First-principles data

## RbVO$_2$(IO$_3$)$_2$ (P$\bar{1}$), hole-type charge carriers
HSE06 + SOC results
remark: The holes are so heavy that they may hop rather than move in bands, which the calculation assumes
Seebeck coefficient at 600 K (doping 1e+18 per cm³): 782 μV/K
Seebeck coefficient at 600 K (doping 1e+19 per cm³): 584 μV/K
Seebeck coefficient at 600 K (doping 1e+20 per cm³): 385 μV/K
Seebeck coefficient at 600 K (doping 1e+21 per cm³): 186 μV/K

## BaPtGe$_3$ (I4mm)
DFT-r2SCAN results
resistivity at 300 K (a): 19 μΩ cm
resistivity at 300 K (c): 28 μΩ cm

## InCl (Cmcm), electron carriers
HSE06 + SOC results
Seebeck coefficient at 600 K (doping 1e+18 per cm³): -560 μV/K
Seebeck coefficient at 600 K (doping 1e+19 per cm³): -363 μV/K
Seebeck coefficient at 600 K (doping 1e+20 per cm³): -178 μV/K
Seebeck coefficient at 600 K (doping 1e+21 per cm³): -56 μV/K

## L12 Mg3In (Pm-3m)
DFT-r2SCAN results
resistivity at 300 K: 6.3 μΩ cm